[transition-state theory on ωB97M-V//PBE0-D3(BJ)] gas-phase reaction Sn(hmds)2 + H2O → Sn(hmds)(OH) + SiMe3(NHSiMe3), hmds: bis(trimethylsilyl)amido (remark: not checked against measurements; the reactants first form a complex; the barrier from the reactants' complex may be much higher): log10 of the pseudo-first-order rate constant in s⁻¹ at 100 Pa of co-reactant and 200 °C = 3.1, log10 of the pseudo-first-order rate constant in s⁻¹ at 100 Pa of co-reactant and 300 °C = 2.8, log10 of the pseudo-first-order rate constant in s⁻¹ at 100 Pa of co-reactant and 400 °C = 2.7
[transition-state theory on CCSD(T)//PBE0-D3(BJ)] gas-phase reaction Sn(iPr)(NMe2)3 + NH3 → Sn(iPr)(NH2)(NMe2)2 + HNMe2 (remark: not checked against measurements; the barrier from the reactants' complex may be much higher): log10 of the pseudo-first-order rate constant in s⁻¹ at 100 Pa of co-reactant and 200 °C = -3.8, log10 of the pseudo-first-order rate constant in s⁻¹ at 100 Pa of co-reactant and 300 °C = -2.7, log10 of the pseudo-first-order rate constant in s⁻¹ at 100 Pa of co-reactant and 400 °C = -1.8
[transition-state theory on ωB97M-V//PBE0-D3(BJ)] the gas-phase reaction TiEt4 + H2O → TiEt3(OH) + C2H6 (remark: not checked against measurements; the barrier from the reactants' complex may be much higher): log10 of the pseudo-first-order rate constant in s⁻¹ at 100 Pa of co-reactant and 200 °C = -0.6, log10 of the pseudo-first-order rate constant in s⁻¹ at 100 Pa of co-reactant and 300 °C = -0.3, log10 of the pseudo-first-order rate constant in s⁻¹ at 100 Pa of co-reactant and 400 °C = 0.0
[transition-state theory on r²SCAN-D4//PBE0-D3(BJ)] gas-phase reaction Co(MeCp)2 + H2O → Co(MeCp)(OH) + MeCpH (remark: not checked against measurements; the saddle lies below the separated products; a ground state's spin is unsure; the products need a change of spin; the barrier from the reactants' complex may be much higher): log10 of the pseudo-first-order rate constant in s⁻¹ at 100 Pa of co-reactant and 200 °C = -8.1, log10 of the pseudo-first-order rate constant in s⁻¹ at 100 Pa of co-reactant and 300 °C = -6.3, log10 of the pseudo-first-order rate constant in s⁻¹ at 100 Pa of co-reactant and 400 °C = -5.0
[transition-state theory on PBE0-D3(BJ)] gas-phase reaction SeH2 + H2O → SeH(OH) + H2 (remark: not checked against measurements; the barrier from the reactants' complex may be much higher): log10 of the pseudo-first-order rate constant in s⁻¹ at 100 Pa of co-reactant and 200 °C = -35.9, log10 of the pseudo-first-order rate constant in s⁻¹ at 100 Pa of co-reactant and 300 °C = -29.0, log10 of the pseudo-first-order rate constant in s⁻¹ at 100 Pa of co-reactant and 400 °C = -24.1
[transition-state theory on CCSD(T)//PBE0-D3(BJ)] gas-phase reaction AlCl3 + HF → AlFCl2 + HCl (remark: not checked against measurements; the saddle lies below the separated products; the reactants first form a complex; the barrier from the reactants' complex may be much higher): log10 of the pseudo-first-order rate constant in s⁻¹ at 100 Pa of co-reactant and 200 °C = 6.9, log10 of the pseudo-first-order rate constant in s⁻¹ at 100 Pa of co-reactant and 300 °C = 6.2, log10 of the pseudo-first-order rate constant in s⁻¹ at 100 Pa of co-reactant and 400 °C = 5.8
[transition-state theory on ωB97M(2)//PBE0-D3(BJ)] gas-phase reaction GaBr3 + HF → GaFBr2 + HBr (remark: not checked against measurements; the saddle lies below the separated products; the barrier from the reactants' complex may be much higher): log10 of the pseudo-first-order rate constant in s⁻¹ at 100 Pa of co-reactant and 200 °C = 0.4, log10 of the pseudo-first-order rate constant in s⁻¹ at 100 Pa of co-reactant and 300 °C = 0.9, log10 of the pseudo-first-order rate constant in s⁻¹ at 100 Pa of co-reactant and 400 °C = 1.3
[transition-state theory on CCSD(T)//PBE0-D3(BJ)] gas-phase reaction GeEt4 + HF → GeEt3F + C2H6 (remark: not checked against measurements; the barrier from the reactants' complex may be much higher): log10 of the pseudo-first-order rate constant in s⁻¹ at 100 Pa of co-reactant and 200 °C = -14.5, log10 of the pseudo-first-order rate constant in s⁻¹ at 100 Pa of co-reactant and 300 °C = -11.4, log10 of the pseudo-first-order rate constant in s⁻¹ at 100 Pa of co-reactant and 400 °C = -9.1
[transition-state theory on ωB97M(2)//ωB97M-V] gas-phase reaction MoO2(acac)2 + NH3 → MoO2(NH2)(acac) + Hacac, acac: acetylacetonato (remark: not checked against measurements; the saddle lies below the separated products; the barrier from the reactants' complex may be much higher): log10 of the pseudo-first-order rate constant in s⁻¹ at 100 Pa of co-reactant and 200 °C = -1.8, log10 of the pseudo-first-order rate constant in s⁻¹ at 100 Pa of co-reactant and 300 °C = -1.1, log10 of the pseudo-first-order rate constant in s⁻¹ at 100 Pa of co-reactant and 400 °C = -0.7
[transition-state theory on CCSD(T)//PBE0-D3(BJ)] gas-phase reaction Hf(OMe)4 + H2O → Hf(OH)(OMe)3 + MeOH (remark: not checked against measurements; the saddle lies below the separated products; the reactants first form a complex; the barrier from the reactants' complex may be much higher): log10 of the pseudo-first-order rate constant in s⁻¹ at 100 Pa of co-reactant and 200 °C = 3.4, log10 of the pseudo-first-order rate constant in s⁻¹ at 100 Pa of co-reactant and 300 °C = 3.4, log10 of the pseudo-first-order rate constant in s⁻¹ at 100 Pa of co-reactant and 400 °C = 3.5
[transition-state theory on r²SCAN-D4//PBE0-D3(BJ)] gas-phase reaction Cr(iPr-amd)3 + H2O → Cr(OH)(iPr-amd)2 + HiPr-amd, iPr-amd: N,N'-diisopropylacetamidinato (remark: not checked against measurements; the saddle lies below the separated products; the barrier from the reactants' complex may be much higher): log10 of the pseudo-first-order rate constant in s⁻¹ at 100 Pa of co-reactant and 200 °C = -4.7, log10 of the pseudo-first-order rate constant in s⁻¹ at 100 Pa of co-reactant and 300 °C = -3.6, log10 of the pseudo-first-order rate constant in s⁻¹ at 100 Pa of co-reactant and 400 °C = -2.8
[transition-state theory on CCSD(T)//PBE0-D3(BJ)] gas-phase reaction BF3 + H2O → BF2(OH) + HF (remark: not checked against measurements; the barrier from the reactants' complex may be much higher): log10 of the pseudo-first-order rate constant in s⁻¹ at 100 Pa of co-reactant and 200 °C = -5.3, log10 of the pseudo-first-order rate constant in s⁻¹ at 100 Pa of co-reactant and 300 °C = -3.8, log10 of the pseudo-first-order rate constant in s⁻¹ at 100 Pa of co-reactant and 400 °C = -2.8
[transition-state theory on CCSD(T)//PBE0-D3(BJ)] gas-phase reaction Rh(Me-amd)(cod) + NH3 → Rh(NH2)(cod) + HMe-amd, Me-amd: N,N'-dimethylacetamidinato, cod: 1,5-cyclooctadiene (remark: not checked against measurements; the saddle lies below the separated products; the reactants first form a complex; the barrier from the reactants' complex may be much higher): log10 of the pseudo-first-order rate constant in s⁻¹ at 100 Pa of co-reactant and 200 °C = -7.2, log10 of the pseudo-first-order rate constant in s⁻¹ at 100 Pa of co-reactant and 300 °C = -4.3, log10 of the pseudo-first-order rate constant in s⁻¹ at 100 Pa of co-reactant and 400 °C = -2.3
[transition-state theory on r²SCAN-D4//PBE0-D3(BJ)] gas-phase reaction HfCp(NMe2)3 + H2O → Hf(NMe2)3(OH) + CpH (remark: not checked against measurements; the barrier from the reactants' complex may be much higher): log10 of the pseudo-first-order rate constant in s⁻¹ at 100 Pa of co-reactant and 200 °C = -3.2, log10 of the pseudo-first-order rate constant in s⁻¹ at 100 Pa of co-reactant and 300 °C = -2.3, log10 of the pseudo-first-order rate constant in s⁻¹ at 100 Pa of co-reactant and 400 °C = -1.6
[transition-state theory on PBE0-D3(BJ)] gas-phase reaction Ge(OiPr)4 + H2S → Ge(OiPr)3(SH) + iPrOH (remark: not checked against measurements; the barrier from the reactants' complex may be much higher): log10 of the pseudo-first-order rate constant in s⁻¹ at 100 Pa of co-reactant and 200 °C = -4.5, log10 of the pseudo-first-order rate constant in s⁻¹ at 100 Pa of co-reactant and 300 °C = -3.4, log10 of the pseudo-first-order rate constant in s⁻¹ at 100 Pa of co-reactant and 400 °C = -2.6
[transition-state theory on PBE0-D3(BJ)] gas-phase reaction ScCp3 + HF → ScCp2F + CpH (remark: not checked against measurements; the reactants first form a complex; the barrier from the reactants' complex may be much higher; at the collision or kT/h limit): log10 of the pseudo-first-order rate constant in s⁻¹ at 100 Pa of co-reactant and 400 °C = 6.9
[transition-state theory on PBE0-D3(BJ)] the gas-phase reaction Mg(OiPr)2 + NH3 → Mg(NH2)(OiPr) + iPrOH (remark: not checked against measurements; the saddle lies below the separated products; the reactants first form a complex; the barrier from the reactants' complex may be much higher): log10 of the pseudo-first-order rate constant in s⁻¹ at 100 Pa of co-reactant and 200 °C = 2.5, log10 of the pseudo-first-order rate constant in s⁻¹ at 100 Pa of co-reactant and 300 °C = 3.7, log10 of the pseudo-first-order rate constant in s⁻¹ at 100 Pa of co-reactant and 400 °C = 4.5
[transition-state theory on CCSD(T)//PBE0-D3(BJ)] gas-phase reaction Ru(EtCp)Me(CO)2 + SiH4 → Ru(EtCp)H(CO)2 + SiH3Me (remark: not checked against measurements; oxidative addition wasn't searched): log10 of the pseudo-first-order rate constant in s⁻¹ at 100 Pa of co-reactant and 200 °C = -22.5, log10 of the pseudo-first-order rate constant in s⁻¹ at 100 Pa of co-reactant and 300 °C = -18.2, log10 of the pseudo-first-order rate constant in s⁻¹ at 100 Pa of co-reactant and 400 °C = -15.2
[transition-state theory on CCSD(T)//PBE0-D3(BJ)] gas-phase reaction Ge(OEt)4 + H2S → Ge(OEt)3(SH) + EtOH (remark: not checked against measurements; the barrier from the reactants' complex may be much higher): log10 of the pseudo-first-order rate constant in s⁻¹ at 100 Pa of co-reactant and 200 °C = -7.2, log10 of the pseudo-first-order rate constant in s⁻¹ at 100 Pa of co-reactant and 300 °C = -5.6, log10 of the pseudo-first-order rate constant in s⁻¹ at 100 Pa of co-reactant and 400 °C = -4.4
[transition-state theory on ωB97M(2)//PBE0-D3(BJ)] gas-phase reaction Hf(OtBu)4 + H2S → Hf(OtBu)3(SH) + tBuOH (remark: not checked against measurements; the saddle lies below the separated products; the barrier from the reactants' complex may be much higher): log10 of the pseudo-first-order rate constant in s⁻¹ at 100 Pa of co-reactant and 200 °C = -1.3, log10 of the pseudo-first-order rate constant in s⁻¹ at 100 Pa of co-reactant and 300 °C = -1.1, log10 of the pseudo-first-order rate constant in s⁻¹ at 100 Pa of co-reactant and 400 °C = -0.9
[transition-state theory on ωB97M-V//PBE0-D3(BJ)] gas-phase reaction TiCp(OMe)3 + SiH4 → TiCpH(OMe)2 + SiH3(OMe) (remark: not checked against measurements): log10 of the pseudo-first-order rate constant in s⁻¹ at 100 Pa of co-reactant and 200 °C = -4.3, log10 of the pseudo-first-order rate constant in s⁻¹ at 100 Pa of co-reactant and 300 °C = -3.3, log10 of the pseudo-first-order rate constant in s⁻¹ at 100 Pa of co-reactant and 400 °C = -2.6
[transition-state theory on PBE0-D3(BJ)] gas-phase reaction Te(iPr)2 + HF → Te(iPr)F + C3H8 (remark: not checked against measurements; the barrier from the reactants' complex may be much higher): log10 of the pseudo-first-order rate constant in s⁻¹ at 100 Pa of co-reactant and 200 °C = -18.9, log10 of the pseudo-first-order rate constant in s⁻¹ at 100 Pa of co-reactant and 300 °C = -15.0, log10 of the pseudo-first-order rate constant in s⁻¹ at 100 Pa of co-reactant and 400 °C = -12.2
[transition-state theory on ωB97M(2)//PBE0-D3(BJ)] gas-phase reaction SiHMe(OEt)2 + HF → SiMeF(OEt)2 + H2 (remark: not checked against measurements; the barrier from the reactants' complex may be much higher): log10 of the pseudo-first-order rate constant in s⁻¹ at 100 Pa of co-reactant and 200 °C = -9.2, log10 of the pseudo-first-order rate constant in s⁻¹ at 100 Pa of co-reactant and 300 °C = -7.2, log10 of the pseudo-first-order rate constant in s⁻¹ at 100 Pa of co-reactant and 400 °C = -5.8
[transition-state theory on r²SCAN-D4//PBE0-D3(BJ)] the gas-phase reaction InMe2(OiPr) + HF → InMeF(OiPr) + CH4 (remark: not checked against measurements; the barrier from the reactants' complex may be much higher): log10 of the pseudo-first-order rate constant in s⁻¹ at 100 Pa of co-reactant and 200 °C = 2.0, log10 of the pseudo-first-order rate constant in s⁻¹ at 100 Pa of co-reactant and 300 °C = 2.1, log10 of the pseudo-first-order rate constant in s⁻¹ at 100 Pa of co-reactant and 400 °C = 2.1
[transition-state theory on ωB97M-V//PBE0-D3(BJ)] the gas-phase reaction RuI3 + NH3 → RuI2(NH2) + HI (remark: not checked against measurements; the products need a change of spin; the barrier from the reactants' complex may be much higher): log10 of the pseudo-first-order rate constant in s⁻¹ at 100 Pa of co-reactant and 200 °C = -5.3, log10 of the pseudo-first-order rate constant in s⁻¹ at 100 Pa of co-reactant and 300 °C = -3.8, log10 of the pseudo-first-order rate constant in s⁻¹ at 100 Pa of co-reactant and 400 °C = -2.7
[transition-state theory on ωB97M-V//PBE0-D3(BJ)] the gas-phase reaction Sc(OtBu)3 + H2O → Sc(OH)(OtBu)2 + tBuOH (remark: not checked against measurements; the saddle lies below the separated products; the reactants first form a complex; the barrier from the reactants' complex may be much higher): log10 of the pseudo-first-order rate constant in s⁻¹ at 100 Pa of co-reactant and 400 °C = 6.3
[transition-state theory on PBE0-D3(BJ)] gas-phase reaction B(OtBu)3 + H2O → B(OH)(OtBu)2 + tBuOH (remark: not checked against measurements; the barrier from the reactants' complex may be much higher): log10 of the pseudo-first-order rate constant in s⁻¹ at 100 Pa of co-reactant and 200 °C = -8.0, log10 of the pseudo-first-order rate constant in s⁻¹ at 100 Pa of co-reactant and 300 °C = -6.2, log10 of the pseudo-first-order rate constant in s⁻¹ at 100 Pa of co-reactant and 400 °C = -4.9
[transition-state theory on CCSD(T)//PBE0-D3(BJ)] gas-phase reaction ZrEt4 + H2O → ZrEt3(OH) + C2H6 (remark: not checked against measurements; the reactants first form a complex; the barrier from the reactants' complex may be much higher): log10 of the pseudo-first-order rate constant in s⁻¹ at 100 Pa of co-reactant and 200 °C = 3.3, log10 of the pseudo-first-order rate constant in s⁻¹ at 100 Pa of co-reactant and 300 °C = 3.0, log10 of the pseudo-first-order rate constant in s⁻¹ at 100 Pa of co-reactant and 400 °C = 2.8
[transition-state theory on ωB97M-V//PBE0-D3(BJ)] gas-phase reaction La(OEt)3 + NH3 → La(NH2)(OEt)2 + EtOH (remark: not checked against measurements; the saddle lies below the separated products; the reactants first form a complex; the barrier from the reactants' complex may be much higher): log10 of the pseudo-first-order rate constant in s⁻¹ at 100 Pa of co-reactant and 200 °C = -1.2, log10 of the pseudo-first-order rate constant in s⁻¹ at 100 Pa of co-reactant and 300 °C = 0.5, log10 of the pseudo-first-order rate constant in s⁻¹ at 100 Pa of co-reactant and 400 °C = 1.7
[transition-state theory on r²SCAN-D4//PBE0-D3(BJ)] the gas-phase reaction MoCp(allyl)(CO)2 + H2 → Mo(allyl)H(CO)2 + CpH (remark: not checked against measurements; the saddle lies below the separated products; oxidative addition wasn't searched): log10 of the pseudo-first-order rate constant in s⁻¹ at 100 Pa of co-reactant and 200 °C = -19.5, log10 of the pseudo-first-order rate constant in s⁻¹ at 100 Pa of co-reactant and 300 °C = -15.1, log10 of the pseudo-first-order rate constant in s⁻¹ at 100 Pa of co-reactant and 400 °C = -12.2
[transition-state theory on CCSD(T)//PBE0-D3(BJ)] gas-phase reaction Mg(Me-amd)2 + H2O → Mg(OH)(Me-amd) + HMe-amd, Me-amd: N,N'-dimethylacetamidinato (remark: not checked against measurements; the saddle lies below the separated products; the reactants first form a complex; the barrier from the reactants' complex may be much higher): log10 of the pseudo-first-order rate constant in s⁻¹ at 100 Pa of co-reactant and 200 °C = 3.5, log10 of the pseudo-first-order rate constant in s⁻¹ at 100 Pa of co-reactant and 300 °C = 4.6, log10 of the pseudo-first-order rate constant in s⁻¹ at 100 Pa of co-reactant and 400 °C = 5.0
[transition-state theory on ωB97M(2)//PBE0-D3(BJ)] gas-phase reaction Sb(SiMe3)3 + NH3 → Sb(SiMe3)2(NH2) + SiHMe3 (remark: not checked against measurements; the barrier from the reactants' complex may be much higher): log10 of the pseudo-first-order rate constant in s⁻¹ at 100 Pa of co-reactant and 200 °C = -24.5, log10 of the pseudo-first-order rate constant in s⁻¹ at 100 Pa of co-reactant and 300 °C = -19.7, log10 of the pseudo-first-order rate constant in s⁻¹ at 100 Pa of co-reactant and 400 °C = -16.4